Simulation summary

Crystal, Symmetry, Method, Remark, Static dielectric constant, expt.
As2Se3, Pnma, r2SCAN and r2SCAN+rVV10, -, 89.3, As2Se3 (amorphous): static permittivity = 10.2
Rh2MnS4, Fd-3m, r2SCAN and HSE06, -, 10.8, -
AlGaZnTe4, I-4, r2SCAN and r2SCAN+rVV10, -, 10.7, -
Cu2SrS2, Pnma, r2SCAN, -, 15.2, -
HgMgTe2, I-42d, r2SCAN and r2SCAN+rVV10, -, 12.8, -
Sc5AgS8, F-43m, r2SCAN, -, 13.9, -
MnGaF5, C2/c, r2SCAN+U and HSE06, -, 8.4, -
Sc2S3, C2/m, r2SCAN, -, 20.7, -
xenotime TmPO4, -, r2SCAN, -, 8.5, -
SrNi4O8, R-3m, PBEsol+U, -, 10.5, -
CdMg2O3, P-3m1, r2SCAN, -, 13.0, -
SiTeS, P2_1/c, r2SCAN and r2SCAN+rVV10, -, 7.0, -
Bi4Mg5Ca, P-3m1, r2SCAN and r2SCAN+rVV10, -, 22.8, -
Y2AgAuS4, P-6m2, r2SCAN and r2SCAN+rVV10, has imaginary modes, 9.3, -
alpha-K2Te2, -, r2SCAN and r2SCAN+rVV10, -, 6.2, -
Ta4FeNiO12, Cmmm, r2SCAN+U and HSE06, -, 31.2, -